Within r2SCAN, the Ni_Cu–F_Cu defect pair in Cu (copper) (space group #225) (108-atom host supercell) is found to have a Ni–F separation in the most stable configuration found of 3.99 Å.